Pt₂SnO₆, neutral vacant O site (next to 3 Pt) in a sheet, 27-site supercell by GAM → calculated widest gap in the density of states around EF 1.084 eV, calculated electronic gap between occupied and empty levels 1.084 eV